Calculated properties

* VGeSi (I4mm, No. 107): rev-vdW-DF2 V/N 14.0 A^3/atom
* SnMgCu2S2Se2 (C2, No. 5): hybrid DFT (HSE06) calculated Eg 1.31 eV
* CuLuO2 (P63/mmc, No. 194), (10-10) plane strained biaxially by -1.5%: DD-RSH-CAM calculated Eg 4.96 eV
* AuAgIr2Lu4C2 (I4/mmm, No. 139), [100]–[001] shear strain: +1.12%: DFT-PBEsol minimum optical phonon frequency ω_min at the Γ point (imaginary modes negative) -34.38 1/cm
* GaIn2Hf (I-4m2, No. 119): DFT (r2SCAN) minimum optical phonon frequency ω_min at the Γ point (imaginary modes negative) 58.58 1/cm
* Sr5Sb2OTe (P4/mmm), on the lattice of Ba5Sb2OTe: SevenNet-0 (machine-learned potential) minimum optical phonon frequency ω_min at the Γ point (imaginary modes negative) -115.0 1/cm
* ordered K0.5Li0.5TlO (Cm, No. 8): hybrid DFT (HSE06) V/N 21.9 A^3/atom
* Mo4CuGa (I422): WC near-Fermi-level density of states (DOS, window half-width ≈ 0.2 eV) 0.683 states/eV per atom
* Sb2S2Te (R-3m, No. 166), (0001) plane strained biaxially by +1.5%: optB86b-vdW energy difference ΔE with respect to the unstrained lattice 3.098 meV per atom, average of the two in-plane principal stresses (tension taken as positive) 1.231 GPa
* PbAg2Br4 (C2/m, No. 12), (010) plane strained biaxially by +0.75%: DFT (r2SCAN) (remark: doubtful: it relaxed to a cell whose proportions differ from the given one's by over 8%) V/N 31.9 A^3/atom
* ordered Mg0.2Cd0.8Se0.4Te0.6 (R3m, No. 160): DFT (LDA) (remark: doubtful: the gap is so narrow that the bands may be inverted) hole effective mass mh* harmonically averaged over directions 0.156 m_0
* ordered HfTa0.5Nb0.5Ge (Immm, No. 71): HISS calculated Eg 0.00 eV
* GaAlAsSb (P3m1): PET-OMAD-S (machine-learned potential) minimum optical phonon frequency ω_min at the Γ point (imaginary modes negative) 51.76 1/cm, direction-averaged lattice contribution to the thermal conductivity at 300 K 24.09 W/m·K, phonon thermal conductivity perpendicular to the c-axis at 300 K 26.20 W/m·K, lattice thermal conductivity parallel to c (300 K) 19.88 W/m·K, average lattice thermal conductivity of the isotopically pure crystal at 300 K 24.53 W/m·K
* SnV5 (Cmmm, No. 65): TM near-Fermi-level density of states (DOS, window half-width ≈ 0.2 eV) 0.926 states/eV per atom
* ordered Sc0.25Ga0.5Al0.25N (P2/m, No. 10): hybrid DFT (HSE06) calculated smallest valence-to-conduction band gap at the same k-point 3.395 eV
* Al3CuFe2 (P4/mmm, No. 123), uniaxial strain ε = -1.5% along [110]: WC net magnetic moment μ 0.05 μB per atom